Computed values

At the r²SCAN+rVV10 level, the reaction Mo(PhEt)2 → C16H19Mo* + H* (by C-H scission; Mo(PhEt)2 = bis(ethylbenzene)molybdenum) at a full inhibitor layer of 3-hexyne (bound by hexyne → C6H9* + ½ H2; 3.4 per nm²), less one molecule per cell, on bare W(110) (1.48 nm² cell) shows a Bader charge of the reacting W atom at the transition state of 0.17 e, a Bader charge of the reacting C atom at the transition state of -0.29 e and a Bader charge of the reacting H atom at the transition state of -0.22 e.